Calculated properties

[r2SCAN] Ba₂Pt₄Ge₃As (No. 115): Fermi-level DOS projected onto Ba 5d orbitals (per eV per Ba atom) = 0.45, Fermi-level DOS projected onto Pt 5d orbitals (per eV per Pt atom) = 0.34, Fermi-level DOS projected onto Ge 4s orbitals (per eV per Ge atom) = 0.058, Fermi-level DOS projected onto Ge 4p orbitals (per eV per Ge atom) = 0.58, Fermi-level DOS projected onto As 4s orbitals (per eV per As atom) = 0.032, Fermi-level DOS projected onto As 4p orbitals (per eV per As atom) = 0.28